crystal	space group	functional	ΔH_f [eV atom⁻¹]
HfTiIr2Pt4	I4/mmm	r2SCAN	-0.9